Computed values

compound; space group; system; method; remark; result; observed
Cu3Au-type PtCu3; -; Ag at the Pt position, 1 out of 8; DFT-r2SCAN; -; DOS near EF (about ±0.4 eV) 0.374 states/eV per atom; -
WTiMo2S8; P3m1; neutral antisite W on the Mo sublattice (site 2 of 2), 36-site supercell; rVV10; -; DOS near EF (about ±0.4 eV) 0.165 states/eV per atom; -
CrCu8; I4/mmm; -; DFT-r2SCAN; -; E_form 0.1 eV atom⁻¹; -
Co8Au; I4/mmm; (001) surface, 3.5 Å film; DFT-HSE06; doubtful: the run may have ended in a false, metastable or unconverged electronic or spin state; work function 4.1 eV; -
Ag2Cu5; I4/mmm; -; EAM (force field); without LO-TO splitting; maximum zone-center phonon frequency (no LO-TO splitting) 248 cm⁻¹; -
Zr4PtGa; I422; Hf at the Zr position, 1 out of 16; rev-vdW-DF2; doubtful: it includes the strain energy of another functional's geometry; substitution energy 0.1 eV; -
Mg3Gd(110) slab; Fm-3m; 7.7 Å thick; PBEsol+U; "not the ground state; doubtful: it includes the strain energy of another functional's geometry"; surface energy σ 1.0 J/m^2; -
Y3Rh2AuIn3; P31m; neutral antisite In on the Rh sublattice, relative to the pure elements, supercell of 27 atoms; DFT-HSE06; doubtful: it includes the strain energy of another functional's geometry; energy of formation 0.8 eV; -
ordered Ga0.375Al0.625P; R3m; Pb at the Ga position (site 1 of 3), 1 out of 9; DFT-HSE06; -; "theoretical maximum bandgap in the neighbourhood of the Fermi energy 1.105 eV; theoretical ε(lowest unoccupied) − ε(highest occupied) 0.091 eV; max. atomic spin moment ms 0.117 μ_B"; -
ordered InTe0.25Se0.375S0.375; -; ultrathin sheet; vdW-DF2; doubtful; CBM depth below vacuum 4.7 eV; -
MgRuIn2(010) slab; Cmcm; 10.5 Å thick; DFT-PBEsol; -; DOS near EF (about ±0.2 eV) 0.415 states/eV per atom; -
NbVSi(001) slab; Pnma; 11.8 Å thick; DFT-r2SCAN; -; theoretical band-gap energy 0.0 eV; -
Zr3Pt5; P4/mmm; Ta at the Zr position (14-fold site), 1 out of 12; optPBE-vdW; doubtful: it includes the strain energy of another functional's geometry; substitution energy 1.1 eV; -
CeRu4P12; Im-3; -; B3LYP; -; "theoretical maximum bandgap in the neighbourhood of the Fermi energy 1.333 eV; theoretical ε(lowest unoccupied) − ε(highest occupied) 1.333 eV"; band gap 0.08 eV (filled skutterudite, NMR)
Nb2Mn3Rh; P63/mmc; Cu at the Rh position, 1 out of 6; r²SCAN+SOC; -; substitution energy 0.9 eV; -
NbWMo2Si8; I4/mmm; neutral Si vacancy (next to 4 Mo, 1 Nb and 5 Si), relative to the pure elements, supercell of 24 atoms; WC; doubtful: it includes the strain energy of another functional's geometry; energy of formation 3.3 eV; -
SrPd2Si2; -; slab cut parallel to the (100) plane, thickness ~8 Å, Cu replacing the outermost Pd atoms; DFT-HSE06; -; theoretical band-gap energy 0.0 eV; -
Ir2Rh(101) slab; I4/mmm; 10.5 Å thick; DFT-PBEsol; -; DOS near EF (about ±0.2 eV) 1.208 states/eV per atom; -
Tl2HgSiSe4; I-42m; neutral Tl vacancy, 32-site supercell; DFT-HSE06; -; "theoretical maximum bandgap in the neighbourhood of the Fermi energy 1.905 eV; theoretical ε(lowest unoccupied) − ε(highest occupied) 0.000 eV"; -
NiAg2Al5(11-20) slab; R3m; 7.1 Å thick; DFT-HSE06; -; theoretical band-gap energy 0.0 eV; -
Ti2Pt2InSb; I-42d; neutral Pt vacancy, 24-site supercell; DFT-r2SCAN; -; "avg. 1NN radial relaxation around the defect (+ outward, − inward) -0.105 Å; maximum host-atom displacement 0.198 Å"; -
ordered AlSb0.25P0.75; P-43m; -; DFT-r2SCAN; -; refractive index difference ne − no 0.000; -
wakefieldite (YVO4); -; -; DFT-HSE06; -; theoretical band-gap energy 4.6 eV; band gap 3.8 eV
Bi2O2Se; I4/mmm; Gd at the Bi position, 1 out of 10; DFT-HSE06; -; "theoretical maximum bandgap in the neighbourhood of the Fermi energy 1.538 eV; theoretical ε(lowest unoccupied) − ε(highest occupied) 1.538 eV; total magnetization of the cell 7 μ_B; max. atomic spin moment ms 6.951 μ_B"; -
ordered PtS0.5Se0.5Te; P-3m1; As at the S position, 1 out of 6; r²SCAN+D3(BJ); -; substitution energy -0.4 eV; -
Pt5Se8Te2; P-1; Cl substituting for Se (site 1 of 4), 1 in 16; rev-vdW-DF2; -; DOS near EF (about ±0.4 eV) 0.327 states/eV per atom; -
RbCaCl3(100) slab; P4/mbm; 7.4 Å thick; DFT-r2SCAN; -; VBM depth below vacuum 7.3 eV; -
Sc4Ag2CuAl; R-3m; -; DFT-HSE06; -; theoretical band-gap energy 0.0 eV; -
LiAgSO4; I-4; Hg at the Ag position, 1 out of 5; DD-r²SCANH; -; "theoretical ε(lowest unoccupied) − ε(highest occupied) 3.392 eV; total magnetization of the cell 1 μ_B; max. atomic spin moment ms 0.518 μ_B"; -
Sn2S3Te; P1; Se substituting for Te (site 1 of 2), 1 in 4; optB86b-vdW; -; DOS near EF (about ±0.4 eV) 0.143 states/eV per atom; -
BaLa2Co; R-3m; -; PET-OMat-S (machine-learned potential); -; "stiffness matrix element C44 5.52 GPa; Hill-averaged Poisson ratio 0.309; polycrystalline longitudinal elastic wave velocity vl 2.305 km/s; polycrystalline shear wave velocity 1.211 km/s; elastic-constant Debye temperature TD 120.3 K"; -
CsRbCaCl4; I4mm; (100) surface, 8.0 Å film; DFT-HSE06; -; CBM depth below vacuum 1.2 eV; -